Simulation summary

* rhombohedral Ge3Te4 [R-3m, #166]: optB88-vdW net spin moment 0.00 μB per atom
* monoclinic V15AuC8 [Cm, #8]: r²SCAN net spin moment 0.00 μB per atom
* Cu2SiS3 [Cmc21]: HSE06+D3 net spin moment 0.00 μB per atom
* monoclinic Ag16PtSn7Se16S8 [Pm, #6]: r2SCAN+rVV10 net spin moment 0.00 μB per atom
* rhombohedral Fe2Co2In [R-3m, #166]: r²SCAN net spin moment 1.82 μB per atom
* Ag2Hg2Te3O12 [P21/c]: HSE net spin moment 0.00 μB per atom
* Li3ScBi2 [P-3m1]: r²SCAN net spin moment 0.00 μB per atom
* CaGe3 [I4/mmm]: r2SCAN+rVV10 net spin moment 0.00 μB per atom
* double perovskite Na2LiAlH6: HSE net spin moment 0.00 μB per atom
* tetragonal Lu2CoAl4Ge2 [I4/mmm, #139]: r²SCAN net spin moment 0.00 μB per atom
* orthorhombic CaAg2 [Imma, #74]: r²SCAN net spin moment 0.00 μB per atom
* triclinic Ga7Ti8IrF48 [P-1, #2]: r2SCAN+U (remark: the magnetic order is undecided) net spin moment 0.12 μB per atom
* monoclinic Bi2O2(SO4) [C2/c, #15]: r²SCAN net spin moment 0.00 μB per atom
* orthorhombic rubidium metatitanate [Cmce, #64]: HSE net spin moment 0.00 μB per atom
* orthorhombic Ba2Ce2O5 [Pbam, #55]: r²SCAN (remark: the magnetic order is undecided) net spin moment 0.00 μB per atom
* orthorhombic NaV2O5 [Pmmn, #59]: r2SCAN+U net spin moment 0.00 μB per atom
* orthorhombic KV3O7 [Pmmn, #59]: r²SCAN (remark: the magnetic order is undecided) net spin moment 0.18 μB per atom
* triclinic Li3MnCr2O6 [P-1, #2]: r²SCAN net spin moment 0.00 μB per atom
* Ba4ZrRu3O12 [R-3m]: r²SCAN (remark: the magnetic order is undecided) net spin moment 0.00 μB per atom
* rhombohedral Li3TlCl6 [R3, #146]: r²SCAN net spin moment 0.00 μB per atom
* monoclinic Ca2WO5 [P2_1/c, #14]: HSE net spin moment 0.00 μB per atom
* Ca2MgTeO6 [C2/m]: r²SCAN net spin moment 0.00 μB per atom
* orthorhombic Nb3SnC [Cmcm, #63]: r²SCAN net spin moment 0.00 μB per atom
* rhombohedral BiAlO3: r²SCAN net spin moment 0.00 μB per atom